PBE predicts that Ba2PbRuO6 (space group C2/m) has an average volume per atom of 15.1 Å^3/atom.

PBE gives hcp rhenium (+3% biaxial strain in the (11-20) plane) a lowest q = 0 optical phonon frequency ν_opt (minus sign if imaginary) of -32.73 cm⁻¹.